According to PBEsol on r2SCAN geometries, sp²-bonded amorphous BN with a single Y interstitial (average of the lowest-energy sites of the cells) (remark: not checked against measurements; the glass is a bond-switching model; a charge between them is left out, as it didn't stay on the guest) has a transition level above valence band (+3/+1) of 0.28 eV.
According to r2SCAN+rVV10, the band of the bend of OH bonded to Si (mixed with the Si-O stretch of OH bonded to Si; motion of the slab's own bonds; the 2nd highest in wavenumber of 3 such; one mode per cell) at the reacting site before the step O-H* + (O)2Hf(C5H5)(NMe2)* → (O)3Hf(C5H5)* + HNMe2 (earlier: HfCp(NMe2)3 binds at O-H and loses NMe2 as HNMe2, then the grafted group loses NMe2 as HNMe2 to another O-H) on a-SiO2 surface at a coverage of 4.1 OH/nm² (cell area 1.5 nm²) (remark: one small patch, and a learned potential made the glass) has a share of the named motion in the band of 43 %.
At the DFT (r2SCAN) level, manganese diffusing by the vacancy mechanism in CNb (Fm-3m) (on the Nb sublattice, in a pair with one Nb vacancy) (remark: not checked against measurements) shows a solute-vacancy binding energy (positive if they attract) of 0.10 eV.
According to HISS, N on O's site near the interface of amorphous HfO2 on amorphous InGa3Zn2O8 (0.1 Å into the amorphous InGa3Zn2O8 from interface 1, at a site bonded to 2 Hf + 1 In, Fermi level at the VBM of amorphous InGa3Zn2O8, against N2 molecules and O2 molecules) (remark: one site in one model; includes a wider rearrangement of the stack; not converged with the cell's size; its depth differs with its charge; not checked against measurements) has a formation energy (charge +1) of 1.60 eV.
According to rev-vdW-DF2, Nb(CH3)3Cl2* → Nb(CH3)2Cl2* + CH3* on I-precovered, Si-terminated NbSi2(10-12) (5.2 I/nm²) (surface cell area 1.53 nm²) (remark: this method missed its lab check on clean surfaces' barriers; the layer rearranges into a higher form than its reference, and a lower one may exist; it binds differently on the clean surface) has an energy of the transition state less that on the clean surface, both relative to the gas of 3.15 eV.
At the HSE06 ΔSCF level, a Hf atom (bonded to 8 O at 2.06 to 2.54 Å; 2.7 Å from the defect's centre; 3.0 Å into the amorphous HfO2 from the interface) at interstitial H (charge +1; 1.9 Å into the amorphous HfO2 from the interface) in a stack of amorphous Al2O3 capped with amorphous HfO2 (remark: atoms' shifts narrowly missed their lab check; one small model of the interface; includes a wider rearrangement of the stack; the frozen core made Hf's shifts 21% too large in test molecules) shows a core-level Hf 4f binding-energy shift (relative to the same atom without the defect) of 0.46 eV.
At the LAK on r2SCAN geometries level, an O atom (bonded to 1 In and 2 Ga at 1.84 to 2.11 Å) (the lower in coupling of 2 such) in a-InGaZnO (In:Ga:Zn = 2:3:1) (defect-free quenched configuration #6) (remark: such values missed their lab check; a learned potential made the glass) shows a quadrupole coupling C_Q of ¹⁷O of 3.80 MHz.
At the rev-vdW-DF2 level, CHCHCH* → CHCHC* + H* on the Si-terminated Mo5Si3(110) surface (remark: the barrier may be too low, as DFT didn't follow the whole path; the barrier may be far too high, as the path may not begin at the reactant's lowest pose) shows a C-H distance in the transition state (breaking bond) of 1.72 Å, a magnitude of the transition state's imaginary frequency (rigid slab) of 828 cm-1, a net Bader charge on the adsorbate in the transition state of -2.09 e and a zero-point correction to the forward barrier of -0.18 eV.
According to optB86b-vdW on r2SCAN geometries, palladium diffusing by the vacancy mechanism in MoSi2 (I4/mmm) (on the Si sublattice, in a pair with one Si vacancy) (remark: not checked against measurements; may not be converged with the cell's size) has a solute-vacancy binding energy (positive if they attract) of 0.05 eV.
According to hybrid DFT (HSE06), vanadium (V, which isn't a vacancy) on Ga's site in InGaZnO4 (P2/m) (Ga and Zn ordered in rows, charge 0, spin 1, about Cs symmetry, nucleus: In with 6 O at 2.15 to 2.21 Å, 3.63 Å from the atom with the most spin, mean of 2 alike) (remark: the isotropic part lacks core polarization) has an isotropic ¹¹⁵In hyperfine coupling a of 25.7 MHz and an axial ¹¹⁵In hyperfine coupling b (A∥ = a + 2b) of 0.99 MHz.
According to transition-state theory on RPBE with PBEsol's prefactor, an isolated Co adatom on Cu(100) with 25% Ru in the top layer (remark: not checked against measurements; a lower route may have been missed; the slab's magnetism may be an artefact; the added element's arrangement is assumed) has a rate per path of hopping in the easiest direction (25 °C) of 5e-05 s⁻¹, a rate per path of hopping in the easiest direction (100 °C) of 0.13 s⁻¹, a rate per path of hopping in the easiest direction (250 °C) of 990 s⁻¹ and a rate per path of hopping in the easiest direction (400 °C) of 140000 s⁻¹.
According to RPBE, one Ni adatom on the Ir(111) surface biaxially compressed by 3% (remark: not checked against measurements) has a hopping diffusion barrier in the easiest direction of 0.194 eV.
According to HSE06 on r2SCAN+rVV10 geometries, o-Hf0.5Zr0.5O2 (Pca2₁, polar) (Hf16Zr16O64 SQS supercell, one configuration, matched to the polar phase's (101) plane at +1% biaxial strain, own lowest-energy orientation) (remark: not checked against measurements) has a highest filled level relative to the polar Pca21 film's (aligned at the anions) of -0.02 eV and a lowest empty level relative to the polar Pca21 film's (aligned at the anions) of -0.03 eV.
At the r2SCAN+rVV10 on rev-vdW-DF2 geometries level, an ordered monolayer of the carboxylic acid C12H22O2 (R-COOH → RCOO* + ½ H2, R = undec-10-enyl) on bare Ru(0001) (remark: this kind of calculation missed its lab check) shows a packing density with the lowest energy per molecule (out of 3.97, 4.54 and 5.29) of 4.54 molecules/nm².
At the r2SCAN+rVV10 level, the etch step F2(g) → F (on a further Ge) + F (on the site's neighbour Ge and the site's own Ge), with the surface's Ge-Ge (the named bond) parted (the first reaction of F2 near the Ge-Ge back bond of (*Ge)2GeF2; once the site has reacted with 1 HF) on Ge(111) surface with each topmost Ge atom bonded to one H atom (1.25 nm² surface cell) (remark: its k-points omit Γ, so the gap may be too wide) shows a computed gap of the thin slab with its surface states (before the step) of 1.55 eV and a computed gap of the thin slab with its surface states (with the products adsorbed) of 1.42 eV.
At the ωB97M-V//r2SCAN+rVV10 level, the ligand transfer F* + TiCl4 → Cl* + TiFCl3, which hands Cl to the added Al atom (originally bonded to 5 F; already with 2 Cl in place of as many F) on α-AlF3(01-12) with one added AlF3 unit (1.92 nm² cell) (remark: not checked against measurements) shows an adsorption energy before reaction (negative if bound) of -1.63 eV.
According to DFT (r2SCAN), a defect pair of a substitutional scandium impurity at the hafnium site and an interstitial copper atom in baddeleyite-type HfO2 (minimum-energy configuration at every charge state) (remark: not checked against measurements) has a lowest principal value of the elastic dipole (positive if it expands the crystal) (charge +2, Fermi level at the valence band top) of 2.2 eV, a middle principal value of the elastic dipole (positive if it expands the crystal) (charge +2, Fermi level at the valence band top) of 7.5 eV and a highest principal value of the elastic dipole (positive if it expands the crystal) (charge +2, Fermi level at the valence band top) of 11.8 eV.
At the r2SCAN+rVV10 level, F_Te in free-standing monolayer GaTe (remark: such values missed their lab check) shows a transition level above valence band (+1/0) of 0.82 eV, a transition level below conduction band (+1/0) of 1.03 eV, a transition level relative to the vacuum level (+1/0) of -4.72 eV, a transition level above valence band (0/-1) of 1.15 eV, a transition level below conduction band (0/-1) of 0.70 eV and a transition level relative to the vacuum level (0/-1) of -4.39 eV.
According to hybrid DFT (HSE06), free-standing 2H-MoTe2 ML with Zr at one Mo site and an H atom adsorbed beside it (remark: the same atoms are lower as another defect; not checked against measurements) has a formation energy when neutral (from hcp Zr, H2 gas and bcc Mo) of -0.60 eV.
According to hybrid DFT (HSE06), interstitial N in B-Nb2O5 (C2/c) (remark: a lower state may be missing; the guest may have taken a host atom's site; an unsure finite-size correction; the host's gap is unsure; this method missed its lab check) has a transition level above valence band (+5/+3) of 2.23 eV and a transition level below conduction band (+5/+3) of 1.85 eV.
At the LAK on r2SCAN geometries level, an O atom (bonded to 2 In and 2 Zn at 1.95 to 2.29 Å) in amorphous In-Zn oxide (In:Zn = 2:1) (defect-free, quenched sample 4) (remark: such values missed their lab check; a learned potential made the glass) shows a quadrupole coupling C_Q of ¹⁷O of 1.58 MHz.
At the PBEsol (partly with r2SCAN force constants) + T-matrix and Boltzmann transport level, a substitutional manganese impurity at the tin site in cassiterite (O2Sn) (neutral charge state, spin moment 3 μB, defect density 1×10²⁰ cm⁻³) (remark: the same calculation in r2SCAN missed its lab check; leaves out scattering by the defect's spin or reorientation) shows a mean phonon-defect scattering rate (1.5 THz) of 0.47 ns⁻¹, a mean phonon-defect scattering rate (2 THz) of 1.8 ns⁻¹, a mean phonon-defect scattering rate (3 THz) of 22 ns⁻¹, a mean phonon-defect scattering rate (4 THz) of 38 ns⁻¹, a mean phonon-defect scattering rate (6 THz) of 53 ns⁻¹ and a mean phonon-defect scattering rate (8 THz) of 96 ns⁻¹.
According to DFT (r2SCAN), a free-standing 0.21 nm thick (11-20) film of Al3Ir (P63/mmc) (1 atomic layer, 300 K, current along [1-100]) (remark: not checked against measurements; partly reconstructed from the ideal cut) has a ballistic conductance per width (Fermi level shifted by -0.2 eV) of 1.79 G₀/nm, a ballistic conductance per width (Fermi level shifted by -0.1 eV) of 2.82 G₀/nm, a ballistic conductance per width (Fermi level shifted by +0.1 eV) of 2.19 G₀/nm and a ballistic conductance per width (Fermi level shifted by +0.2 eV) of 2.05 G₀/nm.
According to DFT (r2SCAN), Ar at the coincidence interface of Cu(111) with β-Si3N4(0001) (substituting on the most open Cu site, one solute atom per 0.50 nm², matched at 9:1 surface cells, rotated by 0°, Si3N4 strained by -0.3% and -0.3%) (remark: not checked against measurements; an idealized interface, with no sites tried inside the Si3N4) has a segregation energy from a substitutional site in bulk Cu (negative if bound) of -2.28 eV.
At the finite-field PBEsol level, those unreacted Si-H bonds that were held in place (6 per cell) around the step Si-H* + MoO2Cl2 → Si-MoO2Cl* + HCl on Si(100)-(2×1), with one H on each dimer atom (1.2 nm² cell) (remark: not checked against measurements; another conformer than in r2SCAN+rVV10; each bond is taken as a local mode) shows a summed infrared intensity of their stretches (before the step, field normal to the surface) of 82 km/mol.
At the r2SCAN-D4//ωB97X-D3(BJ) level, the gas-phase protolysis GeHF3 + HF → GeF4 + H2 (remark: the same calculation in ωB97M-V missed its lab check on activation energies) shows an activation enthalpy at 298 K (from separated reactants, singlet path) of 128.7 kJ/mol.
At the DD-PBE0 on HSE06 geometries level, Ag on Zn's site next to Na on Zn's site in wurtzite ZnO (P63mc) (charge -1, spin 1/2, about Cs symmetry, nucleus: Na with 4 O at 2.17 to 2.25 Å, part of the defect, 2.96 Å from the atom with the most spin) (remark: sensitive to the k-mesh) shows a quadrupole coupling eQVzz/h of ²³Na of 1.59 MHz and a net spin on the atom (in its Voronoi cell) of 0.003 electrons.
At the ωB97M-V without VV10//ωB97X-D3(BJ) level, gaseous MnCp(CO)2(N2) (name: dicarbonyl(cyclopentadienyl)(dinitrogen)manganese) (remark: not checked against measurements) shows a mean static electronic polarizability of 18.2 Å³.
According to PBEsol at r2SCAN's lattice, a substitutional boron impurity at the magnesium site in MgO (0 charge state, C_3v configuration) has a mean distance from B to 3 O neighbours (for the defect's B) of 1.532 Å.
According to r2SCAN ΔSCF, a defect pair of a substitutional nitrogen impurity at the carbon site and a substitutional scandium impurity at the silicon site in 4H-CSi (4H polytype, charge 0, on the C site with 4 Si at 1.88 to 1.90 Å and the Si site with 4 C at 1.88 to 1.89 Å, atom: C with 3 Si at 1.83 Å and 1 Sc at 2.10 Å, 2.1 Å from the defect) (remark: such values missed their lab check) has a core-level C 1s binding-energy shift (relative to the same site in the perfect crystal) of -0.99 eV, a core-level C 1s binding-energy shift (relative to the mean over C's sites in the perfect crystal) of -1.02 eV, an initial-state part of the C 1s shift (relative to the same site in the perfect crystal) of -0.93 eV and a final-state (screening) part of the C 1s shift (relative to the same site in the perfect crystal) of -0.06 eV.
According to r2SCAN ΔSCF on r2SCAN+rVV10 geometries, a C atom (in C11H18OTi; bonded to 3 C and Ti; one of 5 alike) of the adsorbed product of the step O-H* + O-Ti(C5Me5)(OMe)2* → (O)2Ti(C5Me5)(OMe)* + MeOH (earlier: Ti(C5Me5)(OMe)3 binds at O-H and loses OMe as MeOH) on hydroxylated anatase TiO2(001) at a terminal OH coverage of 4.7 nm⁻² (adsorbed at a surface density of 0.78 × 10¹⁴ per cm²) (remark: its lab check passed, but had no case like this; the real surface's full reconstruction is left out; the product may have lower forms) has a core-level C 1s binding energy (from the vacuum level of the adsorbate-free surface, calibrated to one measured line) of 289.86 eV.
At the DFT-PBEsol level, diffusion of scandium-site iron via scandium vacancies in cubic O3Sc2 (Ia-3) (path: the lowest for long-range travel, charge -3) (remark: a rival form or path lies close; the supercell may bias an open shell's anisotropy; not checked against measurements) shows a lowest principal value of the saddle's elastic dipole less the ground state's orientation average (positive if it expands the crystal) of -8.4 eV, a middle principal value of the saddle's elastic dipole less the ground state's orientation average (positive if it expands the crystal) of -2.1 eV and a highest principal value of the saddle's elastic dipole less the ground state's orientation average (positive if it expands the crystal) of 5.1 eV.